{"compound": "transition state of the gas-phase abstraction WH2Cp2 + F → WHCp2 + HF", "system": "on the S = 1/2 spin surface", "method": "ωB97X-D3(BJ)", "d(W–H) of the breaking bond [angstrom]": 1.73, "Mayer bond order for the W-H bond being cleaved": 0.63, "bond-forming F···H distance [angstrom]": 1.53, "Mayer bond order (MBO) of the F–H bond being formed": 0.20}